Calculated properties

MgZrRuRh (No. 99) / r²SCAN / lattice constant a: 3.216 Å / unit-cell edge length c: 6.256 Å / mass per unit volume: 8.199 g/cm^3 / mean nearest-neighbor separation: 2.739 Å
TaNb2 (No. 65) / r²SCAN / lattice constant a: 4.673 Å / unit-cell edge length b: 14.01 Å / unit-cell edge length c: 3.306 Å / mass per unit volume: 11.25 g/cm^3 / mean nearest-neighbor separation: 2.848 Å
InGaN2 (R3m), at 4 GPa / r²SCAN / lattice constant a: 3.331 Å / unit-cell edge length c: 16.48 Å / mass per unit volume: 6.689 g/cm^3 / mean nearest-neighbor separation: 1.982 Å / shortest In–neighbor distance in the first coordination shell: 2.096 Å / maximum distance from In to its first-shell neighbors: 2.156 Å
3R-copper indium oxide / HSE / lattice constant a: 3.310 Å / unit-cell edge length c: 17.34 Å / mass per unit volume: 6.368 g/cm^3 / mean nearest-neighbor separation: 1.924 Å / shortest Cu–neighbor distance in the first coordination shell: 1.838 Å / maximum distance from Cu to its first-shell neighbors: 1.838 Å [measured: a = 3.292, c = 17.388 Å (delafossite)]